Calculated properties

According to MS2, S substituting for N in Ge2SiN4 in I-42d (1 in 16) (remark: doubtful: it includes the strain energy of another functional's geometry) has a substitution energy of 3.18 eV.
According to PBE, Si-site Ge in beta-YPS in C2/m (1 in 6) (remark: doubtful: it includes the strain energy of another functional's geometry) has a substitution energy of 3.86 eV.
At the r²SCAN level, Hf substituting for W in WTiSi2 in P-6m2 (1 in 9) (remark: doubtful: it includes the strain energy of another functional's geometry) shows a substitution energy of -0.57 eV.
According to revTPSS, C-site P (site 4 of 5) in carborundum in P3m1 (1 in 20) (remark: doubtful: it includes the strain energy of another functional's geometry) has a substitution energy of 2.71 eV.
According to PBE, Si-site Ga in silicon(IV) oxide in R32 (1 in 9) has a substitution energy of 5.60 eV.
At the MACE-MPA-0 (machine-learned potential) level, Ga-site Si in Li2AuGa in F-43m (1 in 8) shows a substitution energy of 0.24 eV.
At the PBEsol level, Pb substituting for Al (next to 8 Al and 4 Mg) in MgAl3 in Cmmm (1 in 24) shows a substitution energy of 0.65 eV.
According to optB88-vdW, Ni-site Cu (16-fold site) in ZrNi5 in F-43m (1 in 20) (remark: doubtful: it includes the strain energy of another functional's geometry) has a substitution energy of -0.24 eV.